Simulation summary

NaBaNbBiO6 (space group F-43m), at 16 GPa; rSCAN; density of electronic states g(E) within roughly 0.2 eV on either side of the Fermi level: 0.151 states/eV per atom